We ran HSE06 on a cadmium-for-zinc substitution in KZn₂BO₃Br₂ in R32, No. 155 (1 in 14) and found that its substitutional energy is 0.9 eV.
We ran PET-OMat-S (machine-learned potential) on a cadmium-for-lithium substitution (14-fold site) in Li₃MgAl₄ in P-4m2, No. 115 (1 in 12) and found that its substitutional energy is 0.3 eV.
When a gadolinium-for-lead substitution in rock salt PbSe in Fm-3m, No. 225 (1 in 16) is calculated with HSE06 (remark: doubtful: it includes the strain energy of another functional's geometry), the substitutional energy is -2.8 eV.
When a cadmium-for-aluminum substitution (site 5 of 5) in CoNiCu₃Al₅ in P4mm, No. 99 (1 in 20) is calculated with PET-OMat-S (machine-learned potential), the substitutional energy is 1.1 eV.
When an antimony-for-tantalum substitution (site 3 of 3) in Ta₅NbN₃ in R3, No. 146 (1 in 20) is calculated with r²SCAN, the substitutional energy is 3.4 eV.
We ran r2SCAN+rVV10 on a cobalt-for-palladium substitution (next to 4 Pd and 8 V) in V₂Pd₃ in I4/mmm, No. 139 (1 in 15) (remark: doubtful: it includes the strain energy of another functional's geometry) and found that its substitutional energy is 0.5 eV.
When an antimony-for-tin substitution (site 2 of 3) in Ir₅Sn₇ in I4mm, No. 107 (1 in 21) is calculated with PET-MAD-S 1.6 (machine-learned potential), the substitutional energy is 0.1 eV.
When an antimony-for-silicon substitution (site 4 of 5) in Ta₃Si₅C₈ in Pm, No. 6 (1 in 10) is calculated with r2SCAN+SOC (remark: doubtful: it includes the strain energy of another functional's geometry), the substitutional energy is 2.1 eV.
We ran HSE06 on a germanium-for-silicon substitution (site 4 of 4) in Nb₄IrPd₃Si₄ in Pm, No. 6 (1 in 8) and found that its substitutional energy is 0.8 eV.
We ran r²SCAN on Zr substituting for Hf in HfAsP in P4/nmm (1 in 8) (remark: doubtful: the cells may differ in a second way, such as a distortion that only some of them made, so their differences needn't come from the stated change) and found that its substitutional energy is -0.3 eV.
We ran r2SCAN+rVV10 on a strontium-for-yttrium substitution (site 2 of 3) in monoclinic Y₂O₃ (1 in 12) (remark: doubtful: it includes the strain energy of another functional's geometry) and found that its substitutional energy is 4.8 eV.
We ran SevenNet-l3i5 (machine-learned potential) on Br substituting for Cl in Ag2ClF2 in Fddd (1 in 6) and found that its substitutional energy is 0.0 eV.
When a lithium-for-mercury substitution (site 1 of 2) in ordered Mg₀.₅Hg₀.₅Se in P1, No. 1 (1 in 8) is calculated with PET-OMat-S+D3(BJ) (machine-learned potential), the substitutional energy is -1.2 eV.
When a selenium-for-germanium substitution (site 1 of 2) in GeS₂ in Fdd2, No. 43 (1 in 12) is calculated with LDA (remark: doubtful: it includes the strain energy of another functional's geometry), the substitutional energy is 2.3 eV.
When As substituting for Se (site 1 of 5) in Nb2Mo2S3Se5 in Cm (1 in 15) is calculated with HSE06+D3(BJ) (remark: doubtful: it includes the strain energy of another functional's geometry), the substitutional energy is 1.7 eV.
When a sodium-for-yttrium substitution in AlB2-type YB₂ in P6/mmm, No. 191 (1 in 8) is calculated with r2SCAN+D3(BJ)-ATM+SOC, the substitutional energy is 3.0 eV.
When a silver-for-platinum substitution (site 3 of 4) in Mg₂RuPt₉ in P4/mmm, No. 123 (1 in 18) is calculated with optB86b-vdW (remark: doubtful: it includes the strain energy of another functional's geometry), the substitutional energy is 0.6 eV.
When Pd substituting for Nb in NbAu2 in P6/mmm (1 in 9) is calculated with PBEsol (remark: doubtful), the substitutional energy is 1.1 eV.
When an arsenic-for-antimony substitution (site 4 of 4) in Sb₄Te₃ in C2/m, No. 12 (1 in 24) is calculated with r2SCAN+D3(BJ), the substitutional energy is 0.4 eV.
We ran PBEsol on a zinc-for-germanium substitution in Y₅Ge₃C in P6₃/mcm, No. 193 (1 in 12) and found that its substitutional energy is 1.3 eV.
We ran r²SCAN on an iridium-for-cobalt substitution (next to 6 Co) in TiTa₃Co₇Cu in P3m1, No. 156 (1 in 21) (remark: doubtful) and found that its substitutional energy is -0.7 eV.
When a zirconium-for-yttrium substitution in YHOS in P2₁/m, No. 11 (1 in 8) is calculated with r²SCAN, the substitutional energy is 2.4 eV.
When an indium-for-cadmium substitution (site 2 of 2) in BeCd₃O₄ in Pmn2₁, No. 31 (1 in 12) is calculated with PBEsol, the substitutional energy is -0.9 eV.
When a germanium-for-silicon substitution in V₄SiSb₂ in C2/c, No. 15 (1 in 4) is calculated with r²SCAN, the substitutional energy is 1.1 eV.